Formula & Symmetry & Method & Result \\
\hline
YCuIn(11-21) & P-62m & PET-MAD & MLIP molecular adsorption energy of N₂ (MLIP-relaxed structures) -1.29 eV \\
Rh₆SiAsP(001) & I4mm & PET-MAD & MLIP molecular adsorption energy of N₂ (MLIP-relaxed structures) -0.73 eV \\
YRh₂Si₂(001) & I4/mmm & PET-MAD & MLIP molecular adsorption energy of N₂ (MLIP-relaxed structures) -1.32 eV; MLIP energy of adjacent coadsorbed N₂ fragments (MLIP-relaxed structures) -2.40 eV \\
ZrMoRu₂P₂(101) & P2₁/m & PET-MAD & MLIP molecular adsorption energy of N₂ (MLIP-relaxed structures) -1.07 eV \\